First-principles data

- non-crystalline HfO2 carrying 6.7 OH per nm² of surface, surface Hf atom (bonded to 6 O, and to N of the adsorbate; 3.3 Å below the adsorbate-free surface's top heavy atom) beside intact adsorbed NF3, surface coverage 0.84 nm⁻²: r²SCAN+rVV10 (remark: one small patch, and a learned potential made the glass) minimum Hf–O bond length 1.97 Å, length of the longest hafnium–oxygen bond 2.24 Å, d(Hf–N_ads) 2.74 Å